{"formula": "monoclinic Ba(N3)2 (barium diazide)", "sg": "No. 11", "xc": "Boltzmann equation in r2SCAN", "mean width of the phonons, as a share of their frequency, at 300 K by the Boltzmann equation in r2SCAN [%]": 20.88}
{"formula": "MnSnO4", "sg": "I41md", "case": "temperature: 300", "xc": "Boltzmann equation in r2SCAN", "mean width of the phonons, as a share of their frequency, at 300 K by the Boltzmann equation in r2SCAN [%]": 1.07, "share of the lattice thermal conductivity that is tunnelling between modes at 300 K by the Boltzmann equation in r2SCAN [%]": 2.19}
{"formula": "CsInI2", "sg": "P21/c", "xc": "Boltzmann equation in r2SCAN+rVV10", "mean width of the phonons, as a share of their frequency, at 300 K by the Boltzmann equation in r2SCAN [%]": 11.78}
{"formula": "rhombohedral Tl3AsS3", "sg": "No. 160", "xc": "Boltzmann equation in r2SCAN+rVV10", "mean width of the phonons, as a share of their frequency, at 300 K by the Boltzmann equation in r2SCAN [%]": 9.11}
{"formula": "GdAgTe2", "sg": "P-421m", "case": "temperature: 300, grain: 20", "xc": "Boltzmann equation in r2SCAN", "mean width of the phonons, as a share of their frequency, at 300 K by the Boltzmann equation in r2SCAN [%]": 5.97, "share of the lattice thermal conductivity that is tunnelling between modes at 300 K by the Boltzmann equation in r2SCAN [%]": 15.84}
{"formula": "monoclinic GaPrTe2", "sg": "No. 11", "xc": "Boltzmann equation in r2SCAN", "mean width of the phonons, as a share of their frequency, at 300 K by the Boltzmann equation in r2SCAN [%]": 9.53}
{"formula": "monoclinic FeMnY2O6", "sg": "No. 14", "case": "temperature: 300", "xc": "Boltzmann equation in r2SCAN", "mean width of the phonons, as a share of their frequency, at 300 K by the Boltzmann equation in r2SCAN [%]": 2.47, "share of the lattice thermal conductivity that is tunnelling between modes at 300 K by the Boltzmann equation in r2SCAN [%]": 11.98}
{"formula": "Na2GeP2", "sg": "Ibam", "xc": "Boltzmann equation in r2SCAN+rVV10", "mean width of the phonons, as a share of their frequency, at 300 K by the Boltzmann equation in r2SCAN [%]": 9.10}
{"formula": "tetragonal thallium monosulfide", "sg": "No. 140", "xc": "Boltzmann equation in r2SCAN+rVV10", "mean width of the phonons, as a share of their frequency, at 300 K by the Boltzmann equation in r2SCAN [%]": 8.09}
{"formula": "gadolinium zirconate pyrochlore", "xc": "Boltzmann equation in r2SCAN", "mean width of the phonons, as a share of their frequency, at 300 K by the Boltzmann equation in r2SCAN [%]": 11.73}
{"formula": "rhombohedral Cu3NaS3", "sg": "No. 148", "xc": "Boltzmann equation in r2SCAN", "mean width of the phonons, as a share of their frequency, at 300 K by the Boltzmann equation in r2SCAN [%]": 9.07}
{"formula": "rock-salt rubidium bromide", "xc": "Boltzmann equation in r2SCAN", "mean width of the phonons, as a share of their frequency, at 300 K by the Boltzmann equation in r2SCAN [%]": 4.21}
{"formula": "triclinic Tl2GeS3", "sg": "No. 2", "xc": "Boltzmann equation in r2SCAN+rVV10", "remark": "relaxed again to a volume 10% smaller than its try's", "mean width of the phonons, as a share of their frequency, at 300 K by the Boltzmann equation in r2SCAN [%]": 8.04}
{"formula": "Sc2InO", "sg": "P63/mmc", "case": "temperature: 300", "xc": "Boltzmann equation in r2SCAN", "mean width of the phonons, as a share of their frequency, at 300 K by the Boltzmann equation in r2SCAN [%]": 0.74, "share of the lattice thermal conductivity that is tunnelling between modes at 300 K by the Boltzmann equation in r2SCAN [%]": 0.60}
{"formula": "tetragonal diruthenium trisilicide", "xc": "Boltzmann equation in r2SCAN", "mean width of the phonons, as a share of their frequency, at 300 K by the Boltzmann equation in r2SCAN [%]": 18.97}
{"formula": "rhombohedral Bi2GeTe4", "sg": "No. 166", "xc": "Boltzmann equation in r2SCAN+rVV10", "mean width of the phonons, as a share of their frequency, at 300 K by the Boltzmann equation in r2SCAN [%]": 8.70}